First-principles data

With optB88-vdW, we obtain for ordered RbTa0.5Nb0.5O3 (P4/mmm) (remark: doubtful) an electron band mass of 0.40 m_e.
With MS2, we obtain for α-lithium aluminum hexahydride ([0001] axis strained uniaxially by +1%) an electron band mass of 0.67 m_e.
Calculations on MgSnO2 (Imma) with PBE+D3(BJ) yield an electron band mass of 0.30 m_e.
With PBEsol, we obtain for GaAlN2 (P3m1) (+2% biaxial strain in the (0001) plane) an electron band mass of 0.23 m_e.
Calculations on Ba3P4 (Fdd2) with TASK yield an electron band mass of 0.69 m_e.
Calculations on TaNbO5 (Pm) with r2SCAN (remark: doubtful) yield an electron band mass of 0.58 m_e.
With PBE, we obtain for Pb2HfGeN4 (Cm) ([100] axis strained uniaxially by +2%) an electron band mass of 0.53 m_e.
Calculations on alpha-quartz germanium dioxide ([1-100] axis strained uniaxially by +0.75%) with PBEsol yield an electron band mass of 0.40 m_e.
Calculations on NdOBr (neodymium oxybromide) (Cmme) with r2SCAN (remark: doubtful) yield an electron band mass of 6.44 m_e.
Calculations on LaBi2O4Cl (P4/mmm) (with the lattice vectors of YBi2O4Cl) with PBE+U yield an electron band mass of 0.27 m_e.
With PBE, we obtain for Ga2LuAlO6 (R3) ([0001] axis strained uniaxially by -1%) an electron band mass of 0.31 m_e.
With PBEsol+U, we obtain for CuBiS2 (Pnma) an electron band mass of 0.43 m_e.